compound; system; theory; ⁶⁹Ga quadrupole coupling constant [MHz]; net spin within the atom's Voronoi cell [electrons]
GaN; Ga-site Pt, charge +2, spin 1/2, about Cs symmetry, nucleus: Ga with 4 N at 1.93 to 2.02 Å, 3.27 Å from the atom with the most spin, mean of 2 alike; r2SCAN on HSE06 geometries; 23.0; 0.005